{"compound": "PrZnGa₃", "space_group": "I4mm", "method": "r²SCAN", "G [GPa]": 35, "Young's modulus (Y) [GPa]": 92}